Formula & Case & Functional & Remark & Harmonic vibrational frequency [cm^-1] \\
\hline
hydroxylated ($\bar{1}$11) surface of monoclinic HfO$_2$ with 2.3 terminal OH/nm² and 2.3 bridging OH/nm² & band of the torsion of OH bonded to Hf (mixed with the bend of OH bonded to Hf; the higher in wavenumber of 2 such; one mode per cell) at the reacting site after the step O-H* + HfI4 → O-HfI3* + HI, cell covering 1.3 square nanometres & r2SCAN+rVV10 & such values missed their lab check in r2SCAN+rVV10; the product may have lower forms & 539 \\